Computed values

## La3Sn4 [Cmcm]
DFT (r2SCAN) results
wavelength (dip in reflectance): 410 nm
reflectance (dip in reflectance): 46 %

## Cr5Pt3 [Cmmm]
DFT (r2SCAN) results
wavelength (dip in reflectance): 610 nm
reflectance (dip in reflectance): 52 %

## PdSb4 [P21/c]
r2SCAN+rVV10 results
wavelength (dip in reflectance): 550 nm
reflectance (dip in reflectance): 55 %

## La2GaGe3 [Fmmm]
DFT (r2SCAN) results
wavelength (dip in reflectance): 410 nm
reflectance (dip in reflectance): 44 %

## YGe [Pnma]
DFT (r2SCAN) results
wavelength (dip in reflectance): 670 nm
reflectance (dip in reflectance): 39 %

## Ba6Ag5Zn [Cmmm]
DFT (r2SCAN) results
wavelength (dip in reflectance): 630 nm
reflectance (dip in reflectance): 24 %

## ScCu2Zn9 [P6/mmm]
DFT (r2SCAN) results
wavelength (dip in reflectance): 460 nm
reflectance (dip in reflectance): 64 %

## Sr3Fe2TiO9 [P-3m1]
r2SCAN+U results
wavelength (dip in reflectance): 600 nm
reflectance (dip in reflectance): 14 %

## LaIrC2 [Cc]
DFT (r2SCAN) results
wavelength (dip in reflectance): 490 nm
reflectance (dip in reflectance): 38 %

## Sc4MgCo3 [P4/mmm]
DFT (r2SCAN) results
wavelength (dip in reflectance): 580 nm
reflectance (dip in reflectance): 45 %

## Ta2Ni2Ru [P4/mbm]
DFT (r2SCAN) results
wavelength (dip in reflectance): 720 nm
reflectance (dip in reflectance): 48 %

## Sc2ZrIr3 [Cmmm]
DFT (r2SCAN) results
wavelength (dip in reflectance): 450 nm
reflectance (dip in reflectance): 39 %

## La3PdPt2Pb3 [P-62m]
DFT (r2SCAN) results
wavelength (dip in reflectance): 430 nm
reflectance (dip in reflectance): 43 %

## TiNbSnN [P-6m2]
DFT (r2SCAN) results
wavelength (dip in reflectance): 520 nm
reflectance (dip in reflectance): 46 %

## Y5ZrIr6 [Immm]
DFT (r2SCAN) results
wavelength (dip in reflectance): 430 nm
reflectance (dip in reflectance): 34 %

## La2Ag7Al3 [P2/m]
DFT (r2SCAN) results
wavelength (dip in reflectance): 390 nm
reflectance (dip in reflectance): 38 %

## CaLaAgSi3 [Fmmm]
DFT (r2SCAN) results
wavelength (dip in reflectance): 670 nm
reflectance (dip in reflectance): 40 %

## LaYCu2Ge2 [P-3m1]
DFT (r2SCAN) results
wavelength (dip in reflectance): 450 nm
reflectance (dip in reflectance): 36 %

## Sc2Mg3Ag4 [P-3m1]
DFT (r2SCAN) results
wavelength (dip in reflectance): 440 nm
reflectance (dip in reflectance): 42 %

## Y2CuZn [P4/mmm]
DFT (r2SCAN) results
wavelength (dip in reflectance): 430 nm
reflectance (dip in reflectance): 38 %

## Li4Sr2PbSn [Pmm2]
DFT (r2SCAN) results
wavelength (dip in reflectance): 410 nm
reflectance (dip in reflectance): 46 %

## Y2CoAgC [P4/mmm]
DFT (r2SCAN) results
wavelength (dip in reflectance): 690 nm
reflectance (dip in reflectance): 40 %

## Pd2AgZn5 [I4/mmm]
DFT (r2SCAN) results
wavelength (dip in reflectance): 430 nm
reflectance (dip in reflectance): 40 %

## CaRu2GeC [Cmcm]
DFT (r2SCAN) results
wavelength (dip in reflectance): 520 nm
reflectance (dip in reflectance): 42 %